First-principles data

4H-GaSe by DFT-LDA => electron effective mass m* 0.09 m_e; vs observed: GaSe (phase not stated): electron mass = 0.5 m_e (in the basal plane)
orthorhombic PtSi (space group Pnma), (100)-oriented surface, film 11.3 angstroms in thickness by RPBE (remark: doubtful: it includes the strain energy of another functional's geometry) => γ_surf 1.41 J/m2
A15 V3Si (space group Pm-3n), Nb-for-vanadium substitution, sublattice concentration 1/24 by GGA-PBEsol => average DOS within approximately ±0.4 eV of the Fermi level 1.217 states/eV per atom
HfZr2TiN4 (space group P4/mmm) by GGA-PBE => average DOS within approximately ±0.4 eV of the Fermi level 0.387 states/eV per atom
MgZnO2 (space group P3m1), (11-20)-oriented surface, film 9.8 angstroms in thickness by HSE06@PBE => calculated VBM–CBM gap 3.86 eV; vs observed: Mg0.5Zn0.5O (alloy): band gap = 4.5 eV (film, metastable solid solution)
Ga2SeS (space group P6_3mc), 2D form, 1-layer-thick film by r2SCAN+rVV10 (remark: doubtful) => CBM depth below vacuum 3.52 eV
MoNi (space group P4/mmm) by GGA-PBEsol => formation energy from the elements -0.01 eV atom⁻¹
ScVSn2 (space group Pmn2_1) by r²SCAN (remark: doubtful: it includes the strain energy of another functional's geometry) => formation energy from the elements -0.19 eV atom⁻¹